compound, space group, case, functional, remark, result
Al2Ru3Ti(110), P4/mmm, 8.5 Å slab, HISS, -, density of states within about 0.2 eV of the Fermi level 0.314 states/eV per atom
Y2CoZn, Fm-3m, "(110) surface, 7.2 Å film", r2SCAN meta-GGA, -, density of states within about 0.2 eV of the Fermi level 0.839 states/eV per atom
Al4Cu2Fe(101), I4/mmm, 3.8 Å slab, r2SCAN+rVV10, -, density of states within about 0.2 eV of the Fermi level 0.495 states/eV per atom
NbS2 (niobium(IV) sulfide), P-6m2, "sheet, 2L", r2SCAN+rVV10, -, density of states within about 0.2 eV of the Fermi level 0.887 states/eV per atom
Pt2CoO6, -, "(10-10) film, slab thickness of about 13 Å, surface indexed in the ordered cell", DFT (PBEsol), -, density of states within about 0.2 eV of the Fermi level 0.730 states/eV per atom; spin polarisation near the Fermi level -13.85 %; largest spin moment on one atom 2.572 μB
Y2C electride, R-3m, "(11-20) surface, 10.7 Å film", r2SCAN meta-GGA, -, density of states within about 0.2 eV of the Fermi level 0.818 states/eV per atom
Y5Ru4Ni, P4/mmm, "(110) surface, 9.5 Å film", HSE06 hybrid DFT, doubtful, density of states within about 0.2 eV of the Fermi level 0.618 states/eV per atom
rutile-type ruthenia(100), -, 4.5 Å slab, r2SCAN meta-GGA, -, density of states within about 0.2 eV of the Fermi level 0.844 states/eV per atom
YPo(001), Fm-3m, 6.2 Å slab, DFT (PBEsol), -, density of states within about 0.2 eV of the Fermi level 0.655 states/eV per atom
Pt5B2(110), C2/c, 9.0 Å slab, DFT-LDA, -, density of states within about 0.2 eV of the Fermi level 0.395 states/eV per atom
Ga4InIr5, P4/mmm, -, HSE06 hybrid DFT, -, density of states within about 0.2 eV of the Fermi level 0.228 states/eV per atom
CoGa2Al6, Immm, "(110) surface, 13.5 Å film", DFT-LDA, -, density of states within about 0.2 eV of the Fermi level 0.242 states/eV per atom
PtBa2(11-20), R-3m, 9.0 Å slab, WC, -, density of states within about 0.2 eV of the Fermi level 0.601 states/eV per atom
SnIrS4, C2/m, "sheet, 2L", HSE12, -, density of states within about 0.2 eV of the Fermi level 0.366 states/eV per atom
Ca4Sr3(001), I4/mmm, 15.1 Å slab, HSE06 hybrid DFT, -, density of states within about 0.2 eV of the Fermi level 1.242 states/eV per atom
Al4RhRu3, P4/mmm, -, HSE06 hybrid DFT, -, density of states within about 0.2 eV of the Fermi level 0.473 states/eV per atom